DFT results

HSE06 on r2SCAN geometries gives In substituting for Si at the C-core basal-plane 90° Shockley partial in silicon carbide (space group P6_3mc, no. 186) (4H polytype, Burgers vector 1/3⟨1-100⟩, line along ⟨11-20⟩, glide plane (0001), core structure: glide set, with the single-period reconstruction, one defect per 12.3 Å of line) (remark: not checked against measurements) a most stable charge state (at the core, Fermi level at mid-gap) of -1 e, a most stable charge state (in the bulk, Fermi level at mid-gap) of -1 e, a transition level above the bulk valence band (+1/0, at the core) of 0.72 eV, a transition level above the bulk valence band (0/-1, at the core) of 0.73 eV and a transition level above the bulk valence band (0/-1, in the bulk) of 0.37 eV.

r2SCAN+rVV10 on r2SCAN geometries predicts that a single interstitial Y atom in a-La2O3 (Fermi level at the middle of the band gap) (remark: not checked against measurements; a learned potential made the glass) has a most stable charge state of 3 e.

HSE06 on r2SCAN geometries gives an extra Ru atom in amorphous As2Se3 (Fermi level at mid-gap) (remark: the same calculation in r2SCAN missed its lab check; a learned potential made the glass; the guest binds to a flaw of the glass in some cells) a most stable charge state of 0.00 e.

r2SCAN+rVV10 on r2SCAN geometries predicts that an interstitial Rb in p-OSG (SiCOH), CH3/Si = 2/3 (Fermi level at the middle of the band gap) (remark: not checked against measurements; the glass is a bond-switching model) has a most stable charge state of 1 e.

HSE06 on r2SCAN geometries predicts that interstitial Ge at the 90° Shockley partial in Ge (space group Fd-3m) (Burgers vector 1/6⟨112⟩, line along ⟨110⟩, glide plane (111), core structure: glide set, with the single-period reconstruction, one defect per 16.1 Å of line) (remark: not checked against measurements; an electronic state is unsure) has a most stable charge state (at the core, Fermi level at mid-gap) of 0.00 e, a most stable charge state (in the bulk, Fermi level at mid-gap) of 0.00 e, a transition level above the bulk valence band (0/-2, at the core) of 0.54 eV and a transition level above the bulk valence band (+2/0, in the bulk) of 0.34 eV.

HSE06 on r2SCAN geometries predicts that an additional yttrium atom in an amorphous SiOCN matrix containing 11% hydrogen (Fermi level at the middle of the band gap) (remark: not checked against measurements; the glass is a bond-switching model) has a most stable charge state of 1 e.

HSE06 on r2SCAN geometries predicts that Mo_Si at the extrinsic Frank partial in silicon (space group Fd-3m, no. 227) (Burgers vector 1/3⟨111⟩, line along ⟨110⟩, fault plane (111), core structure: 5/7 ring, with every atom fourfold, one defect per 15.4 Å of line) (remark: not checked against measurements) has a most stable charge state (at the core, Fermi level at mid-gap) of 0.00 e, a most stable charge state (in the bulk, Fermi level at mid-gap) of 0.00 e, a transition level above the bulk valence band (+1/0, at the core) of 0.34 eV and a transition level above the bulk valence band (0/-1, in the bulk) of 1.12 eV.

DD-PBE0 on r2SCAN geometries predicts that an interstitial Au atom in organosilicate glass (SiCOH) with CH3:Si = 1:1 (Fermi level at the middle of the band gap) (remark: not checked against measurements; the glass is a bond-switching model; this method may prefer other sites) has a most stable charge state of 1 e.

PBEsol on r2SCAN geometries gives an extra W atom in amorphous SiOₓ with x = 1.5 (Fermi level at mid-gap) (remark: not checked against measurements; the glass is a bond-switching model; no lower charge was tried) a most stable charge state of 0.00 e.

r2SCAN+rVV10 on r2SCAN geometries gives an extra Co atom in phosphosilicate glass with one P to eight Si (Fermi level at the middle of the band gap) (remark: not checked against measurements; the glass is a bond-switching model) a most stable charge state of 1 e.

PBEsol on r2SCAN geometries predicts that an extra Ge atom in amorphous SiBCN with 8% H (Fermi level at mid-gap) (remark: not checked against measurements; the glass is a bond-switching model; no lower charge was tried; the guest binds to a flaw of the glass in some cells; this method may prefer other sites) has a most stable charge state of 0.00 e.

HSE06 on r2SCAN geometries predicts that interstitial Cu atom at the Ga-type core of the Frank partial of vacancy character in gallium(III) arsenide (space group F-43m, no. 216) (partial with b = 1/3⟨111⟩ bounding a (111) stacking fault, ξ ∥ ⟨110⟩, lowest-energy core of those found, 1 defect per 16.0 Å of line length) (remark: not checked against measurements) has a most stable charge state (at the core, Fermi level at mid-gap) of 1 e and a most stable charge state (in the bulk, Fermi level at mid-gap) of 1 e.

r2SCAN gives a single interstitial Ru atom in a-GeO2 (Fermi level at the middle of the band gap) (remark: not checked against measurements; a learned potential made the glass; a higher charge may be more stable) a most stable charge state of 1 e.

r2SCAN gives a single interstitial Rh atom in a-Sc2O3 (Fermi level at the middle of the band gap) (remark: not checked against measurements; a learned potential made the glass) a most stable charge state of 1 e.

r2SCAN+rVV10 on r2SCAN geometries predicts that a single interstitial Mo atom in a-TiSi2O6 (Fermi level at the middle of the band gap) (remark: not checked against measurements; a learned potential made the glass; a higher charge may be more stable) has a most stable charge state of 2 e.

HSE06 on r2SCAN geometries predicts that Na_i at the core of the mixed threading dislocation with b = 1/3⟨11-23⟩ in gallium(III) nitride (space group P6_3mc, no. 186) (b = (1/3)⟨11-23⟩, u = [0001], gliding on (1-100), lowest-energy core of those found, linear defect density 1/(10.4 Å)) (remark: not checked against measurements) has a most stable charge state (at the core, Fermi level at mid-gap) of 1 e, a most stable charge state (in the bulk, Fermi level at mid-gap) of 1 e and a transition level above the bulk valence band (+1/-1, at the core) of 1.92 eV.